Calculated properties

With r²SCAN on r²SCAN+rVV10 geometries, we obtain for 2H-WS2 (P63/mmc) with Tc on 4.17% of the W sites (7.7×10²⁰ cm⁻³) (bulk layered crystal, periodic array of neutral dopants, at the undoped r2SCAN+rVV10 lattice, site symmetry mm2, no spin-orbit coupling) (remark: not checked against measurements; another form is close in energy, and other methods may prefer it) an energy of the conduction valley at 0.25 of the way from K to H relative to the band edge (undoped host) of 0.169 eV.